Calculated properties

1. Sn2PbZn3P6 in P-4m2, -3.6% biaxial strain in the (100) plane, other dimensions held: SevenNet-l3i5 (machine-learned potential) energy relative to the unstrained cell 28.05 meV/atom, mean in-plane stress, positive in tension -5.520 GPa
2. ordered Hf0.5Zr0.5NbO4 in P-4m2, +3% biaxial strain in the (001) plane: SevenNet-0 (machine-learned potential) energy relative to the unstrained cell 26.11 meV/atom, mean in-plane stress, positive in tension 12.13 GPa